First-principles data

RuNiLaBaO6 (I-4) by r2SCAN+U -> V/N 12.6 Å^3/atom